Computed values

## ScPt12Sn3 (P4/mmm), neutral Pt vacancy (site 5 of 5), 32-atom cell, from the pure elements
vdW-DF3-opt1 results
remark: doubtful: it includes the strain energy of another functional's geometry
defect formation enthalpy ΔH<sub>f</sub>: 0.64 eV

## tetragonal Ca<sub>4</sub>ZnAl (P4/mmm, No. 123), neutral Al-on-Zn antisite, 24-atom cell, from the pure elements
DFT-LDA results
remark: doubtful: it includes the strain energy of another functional's geometry
defect formation enthalpy ΔH<sub>f</sub>: 0.00 eV

## tetragonal Ag<sub>9</sub>In<sub>2</sub>Ga (P4/mmm, No. 123), neutral missing In atom, 24-atom cell, from the pure elements
r2SCAN+SOC results
remark: doubtful: it includes the strain energy of another functional's geometry
defect formation enthalpy ΔH<sub>f</sub>: 0.80 eV

## orthorhombic Mg<sub>3</sub>ZnO<sub>4</sub> (Imm2, No. 44), neutral Mg-on-Zn antisite, 32-atom cell, from the pure elements
DFT (PBEsol) results
defect formation enthalpy ΔH<sub>f</sub>: -2.56 eV

## rhombohedral Ta<sub>3</sub>W (R-3m, No. 166), neutral missing Ta atom, 32-atom cell, W-rich
r2SCAN meta-GGA results
defect formation enthalpy ΔH<sub>f</sub>: 3.41 eV

## cubic PdSbF<sub>6</sub> (Fm-3m, No. 225), neutral missing Sb atom, 32-atom cell, from the pure elements
PET-MAD-S 1.6 (machine-learned potential) results
defect formation enthalpy ΔH<sub>f</sub>: 8.18 eV

## monoclinic Cu<sub>4</sub>Te<sub>2</sub>S (P2<sub>1</sub>/m, No. 11), neutral missing Cu atom (site 2 of 3), 28-atom cell, from the pure elements
vdW-DF-cx results
remark: doubtful: it includes the strain energy of another functional's geometry
defect formation enthalpy ΔH<sub>f</sub>: 0.59 eV

## monoclinic Y<sub>3</sub>Cu<sub>9</sub>Al<sub>2</sub> (C2/m, No. 12), neutral missing Cu atom (6-fold site), 28-atom cell, from the pure elements
DFT-LDA results
remark: doubtful: it includes the strain energy of another functional's geometry
defect formation enthalpy ΔH<sub>f</sub>: 1.19 eV

## monoclinic Si<sub>6</sub>GeSn<sub>5</sub> (Cm, No. 8), neutral missing Si atom (site 4 of 6), 36-atom cell, from the pure elements
DFT (PBEsol) results
defect formation enthalpy ΔH<sub>f</sub>: 0.57 eV

## trigonal TaWN (P31m, No. 157), neutral missing N atom (site 2 of 2), 27-atom cell, from the pure elements
MS-PBEl results
remark: doubtful: it includes the strain energy of another functional's geometry
defect formation enthalpy ΔH<sub>f</sub>: 1.46 eV

## monoclinic BaSrGeO<sub>4</sub> (P2<sub>1</sub>/m, No. 11), neutral native Ba interstitial, 28-atom cell, from the pure elements
HSE06 hybrid DFT results
defect formation enthalpy ΔH<sub>f</sub>: 1.19 eV

## tetragonal CaPt<sub>2</sub>AlSi (P4/nmm, No. 129), neutral interstitial C atom, 30-atom cell, from the pure elements
r2SCAN meta-GGA results
defect formation enthalpy ΔH<sub>f</sub>: 1.86 eV